First-principles data

- Zn_4 cluster adsorbed on Ag(111), most stable structure that is 3D or stands on the surface: r2SCAN+rVV10 r_min(Zn-Zn) within the cluster 2.48 Å, d_min(Ag_surf) 2.61 Å, cluster net charge from Bader analysis 0.45 e, total Hirshfeld spin moment of the cluster 0.0 Bohr magnetons, E_adh, frozen free-cluster reference (positive = bound) 3.58 eV
- a 6-atom Zn cluster on hydroxylated monoclinic HfO2(-111), with 2.3 terminal OH and 2.3 bridging OH per nm², lowest heaped or upright form: r2SCAN+rVV10 r_min(Zn-Zn) within the cluster 2.47 Å, d_min(O_surf) 2.04 Å, cluster net charge from Bader analysis 0.29 e, total Hirshfeld spin moment of the cluster 0.0 Bohr magnetons, E_adh, frozen free-cluster reference (positive = bound) 2.40 eV
- Zn_3 on monolayer h-BN, most stable structure that is 3D or stands on the surface: r2SCAN+rVV10 r_min(Zn-Zn) within the cluster 2.72 Å, d_min(N_surf) 3.44 Å, cluster net charge from Bader analysis 0.04 e, total Hirshfeld spin moment of the cluster 0.0 Bohr magnetons, E_adh, frozen free-cluster reference (positive = bound) 0.29 eV
- a 2-atom Zn cluster on bare TaC(100), lowest heaped or upright form: r2SCAN+rVV10 r_min(Zn-Zn) within the cluster 2.64 Å, d_min(Ta_surf) 2.70 Å, cluster net charge from Bader analysis 0.08 e, total Hirshfeld spin moment of the cluster 0.0 Bohr magnetons, E_adh, frozen free-cluster reference (positive = bound) 0.93 eV